{"formula": "Ba2Pt3Ge5", "sg": "Ibam", "xc": "r2SCAN", "V_zz(Ba) [×10²¹ V/m²]": 2.71, "quadrupole asymmetry parameter for barium": 0.46, "size of the Ba NMR quadrupolar coupling C_Q [MHz]": 15.4, "highest ν_NQR(Ba) [MHz]": 7.99}
{"formula": "monoclinic Sr2Ir2GaSn3", "sg": "Cm, No. 8", "xc": "r2SCAN", "(ρλ)_max (worst transport axis) [×10⁻¹⁶ Ω m²]": 26.7}
{"formula": "tetragonal Nd2CdGe2", "sg": "P4/mbm, No. 127", "xc": "r2SCAN", "Nd 5d orbital occupancy per atom": 2.3, "Nd 5d-band center vs. E_F (occupied states) [eV]": -2.05, "Cd 4d orbital occupancy per atom": 9.9, "Cd 4d-band center vs. E_F (occupied states) [eV]": -9.02, "Ge 4s orbital occupancy per atom": 1.4, "Ge 4s-band center vs. E_F (occupied states) [eV]": -8.56}
{"formula": "CaAl2Br8", "sg": "C2/c", "xc": "r2SCAN+rVV10", "E_f [eV/atom]": -1.54}
{"formula": "Np2H2I3Cl", "sg": "P3m1", "xc": "r2SCAN+rVV10", "in-plane (ab) hole effective mass [m_e]": 7.4}
{"formula": "SrAg2HfF8", "sg": "Pmmm", "xc": "r2SCAN", "elastic stiffness C11 [GPa]": 138, "elastic stiffness C12 [GPa]": 51.7, "elastic stiffness C13 [GPa]": 56.3, "elastic stiffness C22 [GPa]": 104, "elastic stiffness C23 [GPa]": 47.0, "elastic stiffness C33 [GPa]": 117}
{"formula": "monoclinic CsHSO4", "xc": "r2SCAN", "elastic stiffness C11 [GPa]": 28.6, "elastic stiffness C12 [GPa]": 11.3, "elastic stiffness C13 [GPa]": 6.5, "elastic stiffness C22 [GPa]": 27.0, "elastic stiffness C23 [GPa]": 18.4, "elastic stiffness C33 [GPa]": 35.4}
{"formula": "monoclinic Ru2O5", "sg": "C2/c, No. 15", "xc": "r2SCAN", "elastic stiffness C46 [GPa]": -22.9}
{"formula": "BaP", "sg": "C2/m", "xc": "r2SCAN+rVV10", "Ba 5p orbital occupancy per atom": 6.0, "barium 5p band centre (filled states only, valence band top at zero) [eV]": -13.96, "P 3p orbital occupancy per atom": 4.5, "phosphorus 3p band centre (filled states only, valence band top at zero) [eV]": -2.61}
{"formula": "tetragonal Sc5HfAl4", "sg": "P4/mmm, No. 123", "xc": "r2SCAN", "unscreened Drude plasma energy [eV]": 3.10, "lowest principal unscreened plasma frequency [eV]": 1.59, "lowest plasmon energy ħω_pl [eV]": 14.63, "negative of the ratio of the real to the imaginary part of the permittivity at 633 nm": 0.03, "total solar absorptance of an opaque surface [%]": 44, "luminous transmittance of a 10 nm thick film [%]": 21}
{"formula": "tetragonal Ca2MgRh5Si2", "sg": "P4/mbm, No. 127", "xc": "r2SCAN", "absorption cross section per unit volume of a small sphere in water from 400 to 700 nm [μm²/μm³]": 23, "absorption cross section per unit volume of a small sphere in water from 700 to 1350 nm [μm²/μm³]": 6.2}
{"formula": "CaNiCu", "sg": "Cm", "xc": "r2SCAN", "remark": "metallic, and in good metals electrons carry most of the heat", "ratio of bulk modulus to shear modulus": 2.38, "longitudinal sound velocity v_L [km/s]": 4.79, "shear wave velocity [km/s]": 2.49, "average speed of sound [km/s]": 2.78, "Debye temp. [K]": 322, "κ_min [W/mK]": 0.82}
{"formula": "GdTaO4", "sg": "I41/a", "xc": "r2SCAN shifted to the HSE06 gap", "refractive index perpendicular to the c axis at 589 nm": 2.09, "real part of the refractive index for E ∥ c at 589 nm": 2.03}
{"formula": "monoclinic HfTi3Bi", "sg": "C2/m, No. 12", "xc": "r2SCAN", "elastic stiffness C44 [GPa]": 82.5, "elastic stiffness C55 [GPa]": 54.8, "elastic stiffness C66 [GPa]": 68.5, "elastic stiffness C15 [GPa]": -6.6, "elastic stiffness C25 [GPa]": -5.2, "elastic stiffness C35 [GPa]": 1.4}
{"formula": "monoclinic Mg3Mn4S8", "sg": "C2/m, No. 12", "xc": "r2SCAN", "net spin moment [μB/atom]": 0.53}
{"formula": "cubic YCu4Au", "sg": "F-43m, No. 216", "xc": "r2SCAN", "Cu–Cu nearest-neighbor distance [Å]": 2.48, "minimum copper–gold bond distance d_min [Å]": 2.93, "minimum yttrium–copper bond distance d_min [Å]": 2.93}
{"formula": "orthorhombic Y5Zn2Te2", "sg": "Cmce, No. 64", "xc": "r2SCAN+rVV10", "Fermi-level DOS projected onto Y 4d orbitals (per eV per Y atom)": 0.96, "Fermi-level DOS projected onto Zn 3d orbitals (per eV per Zn atom)": 0.021, "Fermi-level DOS projected onto Te 5s orbitals (per eV per Te atom)": 0.012, "Fermi-level DOS projected onto Te 5p orbitals (per eV per Te atom)": 0.038}
{"formula": "triclinic C28H28N4O2S2", "sg": "P-1, No. 2", "xc": "r2SCAN+rVV10", "elastic stiffness C24 [GPa]": -3.0, "elastic stiffness C25 [GPa]": 1.0, "elastic stiffness C26 [GPa]": -4.3, "elastic stiffness C34 [GPa]": -5.7, "elastic stiffness C35 [GPa]": 1.2, "elastic stiffness C36 [GPa]": -2.4}
{"formula": "tetragonal FrLiPo", "sg": "P4/nmm, No. 129", "xc": "r2SCAN shifted to the HSE06 gap+SOC", "calculated absorption threshold measured from the band-gap energy [eV]": 0.26, "absorption threshold for vertical transitions at α = 10 μm⁻¹ [eV]": 2.60, "direct absorption coefficient at 589 nm [per μm]": 5.7, "ideal PCE at 0.5 μm absorber thickness (direct transitions only) [%]": 25.3}
{"formula": "tetragonal LaMg2InSi", "sg": "I4mm, No. 107", "xc": "r2SCAN", "remark": "metallic, and in good metals electrons carry most of the heat", "electronic part of the thermal conductivity at 300 K derived from the electrical resistivity via the W–F law [W/mK]": 11, "ratio of bulk modulus to shear modulus": 1.72, "longitudinal sound velocity v_L [km/s]": 4.77, "shear wave velocity [km/s]": 2.73, "average speed of sound [km/s]": 3.03, "Debye temp. [K]": 313, "κ_min [W/mK]": 0.68}
{"formula": "tetragonal CsRbSrF4", "sg": "I4mm, No. 107", "xc": "r2SCAN", "mean net atomic charge of Cs from Bader analysis [e]": 0.90, "mean net atomic charge of Rb from Bader analysis [e]": 0.91, "mean net atomic charge of Sr from Bader analysis [e]": 1.68, "mean net atomic charge of F from Bader analysis [e]": -0.87}
{"formula": "Ti6MnSn2", "sg": "P-62m", "xc": "r2SCAN", "remark": "metallic, and in good metals electrons carry most of the heat", "ratio of bulk modulus to shear modulus": 1.95, "longitudinal sound velocity v_L [km/s]": 5.58, "shear wave velocity [km/s]": 3.08, "average speed of sound [km/s]": 3.43, "Debye temp. [K]": 392, "κ_min [W/mK]": 0.96}
{"formula": "orthorhombic CaAg4Al", "sg": "Cmmm, No. 65", "xc": "r2SCAN", "hyperbolic bandwidth [eV]": 0.00, "mean interband ε″ (800–2500 nm)": 22}
{"formula": "monoclinic Hf2ZrNi2Pt2As4", "sg": "Pm, No. 6", "xc": "r2SCAN", "elastic stiffness C46 [GPa]": 7.7}